Simulation summary

- AlInSe2 (P4/mmm, tetragonal): RPA@r2SCAN enthalpy of formation -0.46 eV atom⁻¹
- Al3CuNb2 (R-3m, rhombohedral): RPA@r2SCAN enthalpy of formation -0.44 eV atom⁻¹
- SbSe2 (R-3m, rhombohedral): OFR2 (remark: doubtful: it includes the strain energy of another functional's geometry) enthalpy of formation -0.17 eV atom⁻¹
- In7NP6 (R3m, rhombohedral): r2SCAN meta-GGA enthalpy of formation -0.25 eV atom⁻¹
- ScAsSeTe2 (R-3m): r2SCAN+D3(BJ) enthalpy of formation -0.80 eV atom⁻¹
- SnY2Te4 (P-1, triclinic), P-1 ordering: r2SCAN meta-GGA enthalpy of formation -1.25 eV atom⁻¹
- Sr4Au4AsPBi2 (P3m1, trigonal): rMS-RPBEl (remark: doubtful: it includes the strain energy of another functional's geometry) enthalpy of formation -0.80 eV atom⁻¹
- InZnY (P6_3/mmc, hexagonal): AM05 (remark: doubtful: it includes the strain energy of another functional's geometry) enthalpy of formation -0.49 eV atom⁻¹
- AlAg2MgBa (C2, monoclinic): GGA-PBEsol enthalpy of formation -0.22 eV atom⁻¹
- Zn2SnHgTe4 (C2/m, monoclinic): MS-PBEl (remark: doubtful: it includes the strain energy of another functional's geometry) enthalpy of formation -0.16 eV atom⁻¹
- ZrSnSSe3 (Cm): HSE06 hybrid DFT (remark: doubtful: it includes the strain energy of another functional's geometry) enthalpy of formation -0.92 eV atom⁻¹
- Sn3V2Se10 (C2/m, monoclinic): r2SCAN+D3(BJ) enthalpy of formation -0.53 eV atom⁻¹
- Sb4N6O (Pnnm, orthorhombic): SevenNet-0 (machine-learned potential) enthalpy of formation 0.64 eV atom⁻¹
- Au4RhSc5 (P4/mmm, tetragonal): PET-OMat-S (machine-learned potential) enthalpy of formation -0.85 eV atom⁻¹
- C16H22Br6F2N2Pb (P-1, triclinic): SevenNet-l3i5+D3(BJ) (machine-learned potential) enthalpy of formation -0.35 eV atom⁻¹
- Hf4Ge3Sn (Cmm2, orthorhombic): LAK (remark: doubtful: it includes the strain energy of another functional's geometry) enthalpy of formation -0.22 eV atom⁻¹
- Ti4CrC2N3 (I4mm): r2SCAN meta-GGA (remark: not the ground state; doubtful) enthalpy of formation -1.37 eV atom⁻¹
- CrZrTi (Imma, orthorhombic): MACE-MPA-0 (machine-learned potential) enthalpy of formation 0.04 eV atom⁻¹
- PbIrTe4 (P2/m, monoclinic): DFT-LDA (remark: doubtful: it includes the strain energy of another functional's geometry) enthalpy of formation -0.18 eV atom⁻¹
- Hf3Pd5 (P4/mmm): BEEF-vdW enthalpy of formation -0.75 eV atom⁻¹
- Zn3MgSe3Te (R3m, rhombohedral): MACE-MPA-0 (machine-learned potential) enthalpy of formation -0.78 eV atom⁻¹
- AgLaS (P4/nmm, tetragonal): mBEEF enthalpy of formation -1.20 eV atom⁻¹
- PtLi2Br6 (Fm-3m, cubic): GGA-PBEsol enthalpy of formation -0.82 eV atom⁻¹
- Sn3Si4Ge7 (R3m), R3m order with 29% unlike pairs: LAK enthalpy of formation 0.11 eV atom⁻¹